First-principles data

* LiCo2O4 spinel, Co_Li× defect, 28-atom cell: DFT (r2SCAN) average outward displacement of the defect's nearest neighbors -0.017 Å, maximum change in position of a host atom 0.027 Å
* Ca2RuPt3Si4 (P-4m2), neutral Pt-on-Si antisite (site 2 of 3), 30-atom cell: DFT (r2SCAN) average outward displacement of the defect's nearest neighbors 0.204 Å, maximum change in position of a host atom 0.213 Å